Computed values

At the r2SCAN on r2SCAN+rVV10 geometries level, a freestanding (100)-oriented Hf0.5Zr0.5O2 thin film 6 cation layers thick, cut from the ferroelectric orthorhombic Pca2_1 phase (polar axis c, Hf and Zr in alternate planes, 1×2 cell, bare, doped with 1 Sr for Hf and 1 O vacancy per 51 Å² cell, dopants in the outermost cation layer at the face with the lower vacuum level before doping) (remark: not checked against measurements) shows a solution energy E_sol referenced to NaCl-type SrO and monoclinic HfO2 of -0.659 eV per Sr and a vacuum-level step of the doped film minus that of the undoped film (each as the originally higher-level face minus the other) of 1.18 eV. At the r2SCAN on r2SCAN+rVV10 geometries level, a free-standing ZrO2 slab (parent phase: tetragonal P42/nmc, orientation: (101), cation layers: 6) (orientation given for a 3.6 × 3.6 × 5.2 Å bulk cell, uncapped, strontium doping in the outermost cation plane, 1 Sr in place of Zr with 1 oxygen vacancy per 45 Å² cell) (remark: not checked against measurements) shows a solution energy E_sol referenced to NaCl-type SrO and monoclinic ZrO2 of -1.767 eV per Sr and a change in the vacuum level difference across the slab relative to the undoped slab (surface closer to the dopants minus surface farther away) of -0.79 eV.